First-principles data

Within HSE06, Cd2TeSe (P-4m2) is found to have a calculated band gap of 1.4 eV.